Simulation summary

Q: What does r²SCAN + Landauer transport give for the chlorine-containing Σ = 3 (111)[1-10] symmetrical tilt (coherent twin) boundary in face-centred cubic Cu (Cu-site substitution, solute areal density 1.51 nm⁻²) (remark: this method missed its lab check on pure metals' clean boundaries; the solute hardly binds there; the solute's site lies off the boundary plane; may not be converged)?
A: The segregation-induced change in GB specific resistance is 0.232 fΩ m², the RA product is 0.258 fΩ m², the average electron reflection coefficient is 22.3 % and the area-normalised Landauer conductance, G/A is 0.8666 ×10¹⁵ S/m².

Q: What does HSE06-D3//r²SCAN+rVV10 give for SiH3(NMe2) adsorbed on chlorinated monoclinic HfO2(-111), with 2.3 terminal Cl and 6.9 bridging Cl per nm² (molecular adsorption, coverage 0.76 nm⁻²) (remark: not checked against measurements)?
A: The adsorbate binding energy Eb (more negative = stronger binding) is -0.55 eV.

Q: What does DD-r²SCAN give for Al on Zr's site in monoclinic ZrO2 [P21/c] (net spin 2 μB at charge +1 and 1 μB at charge 0) (remark: the same atoms are lower as another defect; such values missed their lab check)?
A: The Eem for electron capture at q = +1 (vertical, if radiative) is 3.75 eV.

Task: estimate the HSE06 result for substitutional C next to substitutional Pt in c-silicon (charge -1, spin 1/2, about Cs symmetry, nucleus: Si with 4 Si at 2.35 to 2.37 Å, 6.02 Å from the atom with the most spin, mean of 2 alike) (remark: the isotropic part lacks core polarization).
Answer: isotropic hyperfine interaction with the ²⁹Si nucleus -31.0 MHz and ²⁹Si anisotropic HFCC A_aniso (A∥ = A_iso + 2A_aniso) -3.67 MHz

Task: estimate the LDA result for Pca2₁ HfO2 with 3.12% Si on the cation sites (at zero stress, single quasirandom Hf31SiO64 supercell without domain walls, tensor axes: 1 long axis, 3 along P (P = 0 in fluorite)) (remark: not checked against measurements).
Answer: elastic modulus C44 91 GPa, elastic modulus C55 89 GPa and elastic modulus C66 131 GPa

Q: What does ωB97M-V/SMD//B3LYP-D4 give for the aqueous-phase reaction of the F⁻ ion with the hydrogen-terminated Si10 cage that cleaves the Si(OH)2-Si bond at an edge site representing the (100) surface (associative pathway, 3 additional explicit waters, etchant concentration 1 mol/L) (remark: this method missed its lab check; the change with temperature is unreliable)?
A: The Gibbs free energy barrier at 80 °C (largest rise from the reactants or any preceding minimum) is 44.9 kJ/mol and the log10 of the Eyring rate constant per bond (s⁻¹) at 80 °C and 1 M etchant is 6.2.

Task: estimate the PBE0-D3(BJ)//ωB97X-D3(BJ) result for gaseous CrOBr (name: bromooxochromium) (remark: not checked against measurements).
Answer: ionization energy without geometry relaxation 9.31 eV, electron affinity (vertical) 1.79 eV, adiabatic electron affinity 2.01 eV and anion vertical detachment energy 2.23 eV

Q: What does PBE0-D3(BJ)/SMD//B3LYP-D4 with no outer waters and a literature proton hydration energy give for the aqueous equilibrium [CdCl3(H2O)3]⁻ ⇌ [CdCl3(OH)]²⁻ + 2 H2O + H⁺ (remark: the same calculation in ωB97M-V/SMD missed its lab check; the method's mean absolute error on like measurements is 4.1 log units)?
A: The ionisation constant pKa at 25 °C is 10.5.

Q: What does scalar-relativistic ωB97M-V give for a pair of neutral Fe and Tc atoms in vacuum (lowest potential curve found, separated-atom asymptote set to zero) (remark: not checked against measurements)?
A: The potential energy of interaction with the atoms 0.6 Å apart is 988.7 eV, the potential energy of interaction with the atoms 0.7 Å apart is 531.0 eV, the potential energy of interaction with the atoms 0.8 Å apart is 294.6 eV, the potential energy of interaction with the atoms 0.9 Å apart is 169.4 eV, the potential energy of interaction with the atoms 1 Å apart is 99.16 eV and the potential energy of interaction with the atoms 1.1 Å apart is 57.96 eV.

Task: estimate the BEEF-vdW on rescaled rev-vdW-DF2 geometries result for the TiSi(210) slab with one Al atom substituted at the Ti site 0.8 Å below its Si/Ti-terminated surface (axes b < c < a) (remark: the same calculation in rev-vdW-DF2 missed its lab check on pure metals).
Answer: Al-for-Ti substitution energy vs. solid aluminum and titanium 1.75 eV and segregation energy relative to the equivalent site 5.1 Å below the surface (negative if this site is favored) -0.94 eV

Q: What does rev-vdW-DF2//r²SCAN+rVV10 give for the removal of one surface atom as AlF3(g) on hydroxylated α-phase Al2O3(0001) with 15.3 bridging OH per nm², after adsorbing 4.4 HF per nm² (1.37 nm² surface cell) (remark: not checked against measurements; a rebuilt layer, which a real surface needn't reach; an upper bound)?
A: The lowest removal energy found among the sites, with any ligands supplied by the surface is 4.04 eV.

Q: What does DD-RSH-CAM give for W on Al's site in In3AlAs4 [P-43m] (an ordered alloy) (remark: a further charge may be stable)?
A: The highest stable charge state is 1 e and the minimum stable charge q_min is 0.00 e.

Q: What does B2GP-PLYP-D3(BJ)//ωB97X-D3(BJ) give for gaseous Si(O)MeCl (name: chloro(methyl)oxosilicon) (remark: not checked against measurements)?
A: The ionization energy without geometry relaxation is 10.72 eV, the adiabatic ionization energy is 10.16 eV, the adiabatic electron affinity is 1.01 eV and the anion vertical detachment energy is 2.13 eV.

Q: What does r²SCAN give for a H interstitial defect next to an O interstitial defect in alpha-germanium (at the measured lattice, charge +1, C2 symmetry, local vibrational mode: the highest of 5, mainly a stretch of O-H)?
A: The 1D anharmonic fundamental frequency along this mode is 3247 cm⁻¹, the ν_anh(0→2) is 6208 cm⁻¹, the anharmonic fundamental wavenumber with deuterium substituted for hydrogen is 2417 cm⁻¹, the anharmonic H/D frequency ratio is 1.343 and the (ν_anh − ν_harm)/ν_harm is -7.2 %.

Q: What does r²SCAN with a full core hole give for an O atom (of a hydroxyl; neighbours In at 2.08 Å (which has 4 O), In at 2.15 Å (6 O); H at 0.985 Å; 0.98 Å from the defect) at interstitial H (charge +1; as a hydroxyl; nearest metals Ga at 2.4 Å, In at 2.4 Å, In at 2.7 Å, Zn at 2.8 Å and Zn at 3.0 Å) in amorphous 2:1:2 indium-gallium-zinc oxide (remark: such values missed their lab check; a learned potential made the glass)?
A: The O K-edge absorption onset shift relative to the same atom without the defect is 2.42 eV and the E_centroid(with defect) − E_centroid(without defect) for the same atom's O K-edge absorption is 0.93 eV.

Q: What does PW6B95-D3(BJ)//ωB97X-D3(BJ) give for the gas-phase abstraction WF6 + SiH3 → WF5 + SiH3F (remark: the same calculation in ωB97M-V missed its lab check on activation energies; strong spin-orbit coupling is left out)?
A: The doublet TS enthalpy relative to isolated reactants (T = 298 K) is 14.8 kJ/mol.

Q: What does a collision-limit estimate on CCSD(T)//PBE0-D3(BJ) give for the gas-phase reaction HfI4 → HfI3 + I (remark: not checked against measurements)?
A: The log10(k∞,max/s⁻¹) at 200 °C is -22.0, the log10(k∞,max/s⁻¹) at 300 °C is -15.1 and the log10(k∞,max/s⁻¹) at 400 °C is -10.2.

Q: What does TASK on r²SCAN geometries give for the intrinsic stacking fault (ISF) on (111) in cubic cadmium telluride (CdTe) [F-43m] (ε∥ = −2% (biaxial, in-plane, tension positive), repeat distance 42 Å) (remark: not checked against measurements; a shift away from the gap comes only from the repetition)?
A: The calculated decrease in band gap is -0.005 eV, the valence-band offset relative to the perfect crystal (positive when the edge is higher) is 0.003 eV and the conduction band offset relative to the perfect crystal (positive upward) is 0.008 eV.

Task: estimate the ωB97M-V//ωB97X-D3(BJ) result for gaseous AuF3 (name: gold trifluoride).
Answer: proportion of Au 5d character in the extra electron's orbital in the optimised anion structure 41 %, proportion of F 2p character in the extra electron's orbital in the optimised anion structure 41 %, proportion of Au 6s character in the extra electron's orbital in the optimised anion structure 13 % and excess-electron orbital RMS radius (optimised anion) 1.6 angstrom

Q: What does harmonic transition-state theory on RPBE//rev-vdW-DF2 give for the decomposition of adsorbed Al(N(CH3)2)F2 to surface-bound Al(N(CH3)2)F and one F adatom on the Al-terminated (110) surface of Al3Ta?
A: The log10 of the forward rate constant in s⁻¹ at 200 °C is 6.2, the log10 of the forward rate constant in s⁻¹ at 300 °C is 7.4, the log10 of the forward rate constant in s⁻¹ at 400 °C is 8.3, the log10 kb (s⁻¹ per site, unit coverages) at 300 °C is 12.9 and the log10 of the reaction probability per gas-surface collision at 300 °C is 0.0.

Q: What does RPBE give for coherently strained V on Re(0001) (remark: the same calculation in r2SCAN+rVV10 missed its lab check on wetting)?
A: The wetting energy per atom for monolayer 1 (relative to unstrained bulk metal, negative if wetting is favorable) is 0.06 eV, the energy cost per atom of growing monolayer 2 from strain-free bulk metal is -0.05 eV, the energy cost per atom of growing monolayer 3 from strain-free bulk metal is 0.09 eV, the surface energy change Δγ at 1 ML, with the film metal referenced to its bulk is 0.15 J/m², the −E_ads per atom for the first monolayer, relative to free atoms (positive = bound) is 4.77 eV and the overlayer-to-subsurface energy difference per atom, E_sub − E_surf, for the first ML capped by one substrate layer is -0.13 eV.

Task: estimate the transition-state theory on ωB97M-V//r²SCAN+rVV10 with a CCSD(T) cluster correction result for the reaction O-Si(nPr)Cl2* + H2O → O-SiCl2(OH)* + C3H8 (co-reactant's ligand exchange; following O-H* + Si(nPr)Cl3 → O-Si(nPr)Cl2* + HCl; the grafted Si is bonded to one O of the surface) on OH-terminated α-cristobalite SiO2(101), 4.9 single SiOH/nm² (1.63 nm² surface cell) (remark: r2SCAN+rVV10 missed its lab check on barriers; a higher saddle may lie on the way).
Answer: log10 of the reaction rate per free site in s⁻¹ from the gas at 1 Torr and 100 °C -22.7, log10 of the reaction rate per free site in s⁻¹ from the gas at 1 Torr and 200 °C -17.6, log10 of the reaction rate per free site in s⁻¹ from the gas at 1 Torr and 300 °C -14.3, log10 of the reaction rate per free site in s⁻¹ from the gas at 1 Torr and 400 °C -12.0, base-10 logarithm of the rate constant (s⁻¹) at 100 °C, with the adsorbed state as the initial state -20.3 and base-10 logarithm of the rate constant (s⁻¹) at 200 °C, with the adsorbed state as the initial state -13.6

Q: What does LAK on r²SCAN geometries give for a Ga atom (bonded to 4 O at 1.80 to 1.87 Å) (the higher in coupling of 2 such) in amorphous 1:3:2 indium-gallium-zinc oxide (pristine, quenched model 7) (remark: such values missed their lab check; a learned potential made the glass)?
A: The ⁷¹Ga quadrupole coupling C_Q (eQV_zz/h) is 17.0 MHz.

Task: estimate the ωB97M(2)//PBE0-D3(BJ) result for the gas-phase reaction BiCl2(NH2) → BiCl2 + NH2 (remark: not checked against measurements).
Answer: bond dissociation enthalpy (BDE) at 298 K 240.5 kJ/mol

Q: What does r²SCAN give for an O atom (bonded to 2 In, 1 Ga and 1 Zn at 1.86 to 2.35 Å) in amorphous-phase InGaZnO4 (pristine, quenched model 7) (remark: such values missed their lab check; a learned potential made the glass)?
A: The oxygen-17 quadrupolar coupling C_Q is 3.41 MHz and the electric field gradient asymmetry parameter is 0.64.

Q: What does LAK with a full core hole on r²SCAN geometries give for an O atom (neighbours In at 2.17 Å (which has 4 O), In at 2.20 Å (6 O), In at 2.21 Å (5 O), In at 2.42 Å (5 O); 2.63 Å from the defect) at an O vacancy (charge 0; the missing O was bonded to 3 In; nearest metals In at 1.8 Å, In at 2.2 Å, In at 2.3 Å, In at 2.8 Å and Ga at 3.8 Å) in amorphous indium gallium oxide with an atomic In:Ga ratio of 3:1 (1 eV broadening, energies calibrated against the measured ZnO peak) (remark: such values missed their lab check; a learned potential made the glass)?
A: The O K-edge XAS peak position (5th of 5 peaks) is 544.7 eV.

Q: What does HSE06 give for polar orthorhombic (Pca21) Hf0.5Zr0.5O2 with Ce on 25% of the cation sites (stress-free, one quasi-random Hf12Zr12Ce8O64 cell, single domain, axis 1 the long one and 3 along the polarization as counted from fluorite) (remark: not checked against measurements; the polar phase is strongly distorted)?
A: The piezoelectric charge constant d31 is -2.5 pm/V, the piezoelectric charge constant d32 is -1.7 pm/V, the piezoelectric charge constant d15 is -2.8 pm/V and the piezoelectric charge constant d24 is 8.2 pm/V.

Q: What does rev-vdW-DF2 give for SiH3 adsorbed on Si-terminated NiSi2(111) precovered with 3.3 acac per nm² (1.54 nm² cell, acac: acetylacetonate) (remark: this method missed its lab check on clean surfaces)?
A: The formation energy w.r.t. SiH4(g) + H2(g) is -0.47 eV.

Task: estimate the transition-state theory on r²SCAN+rVV10 (no better than guessing on published processes) result for the initial uptake of dicarbonyl(methylcyclopentadienyl)(nitrosyl)molybdenum with no inhibitor on Si(100)-(2×1) surface with two H per dimer (one on each atom) versus an amorphous SiO2 surface with 4.1 OH sites per nm² (precursor pressure of 10 Pa) (remark: this method missed its lab check on sticking probabilities; first steps on ideal surfaces, not a film's selectivity; one patch of a glass that a learned potential made; the slab has a lower form; this approach missed its lab check on selectivity).
Answer: log10 uptake rate ratio (H-terminated Si/SiO2) at 150 °C -3.5, log10 uptake rate ratio (H-terminated Si/SiO2) at 250 °C -2.8 and log10 uptake rate ratio (H-terminated Si/SiO2) at 350 °C -2.4

Task: estimate the ωB97X-D3(BJ) result for gaseous SiH2(OSiMe3)⁺ (singlet, cation of: dihydrido(trimethylsiloxo)silicon).
Answer: silicon–hydrogen distance (centre to ligand) 1.470 angstrom, silicon–oxygen distance (centre to ligand) 1.534 angstrom, H-Si-H angle (at the central atom) 121 degrees and H-Si-O angle (at the central atom) 120 degrees

Task: estimate the HSE06 result for an O vacancy with added NH near the interface of amorphous HfO2 on amorphous In2O3 (2.4 Å into the amorphous In2O3 from interface 1) (remark: one site in one model; the passivant doesn't stay bonded at the defect; its depth differs with its charge).
Answer: total spin magnetisation in charge state +2 0.00 μ_B

Task: estimate the transition-state theory on rev-vdW-DF2//r²SCAN+rVV10 result for dicarbonyl(cyclopentadienyl)(ethyl)ruthenium adsorbed on TiN(111), with a full layer of O in the places of the next N, and H on one O in three (0.93 nm² cell) (remark: not checked against measurements).
Answer: activation energy for molecular desorption from the Arrhenius equation at 250 °C 0.69 eV, base-10 logarithm of the rate constant for desorption of the intact molecule in s⁻¹ at 150 °C 10.0, base-10 logarithm of the rate constant for desorption of the intact molecule in s⁻¹ at 250 °C 11.6 and base-10 logarithm of the rate constant for desorption of the intact molecule in s⁻¹ at 350 °C 12.7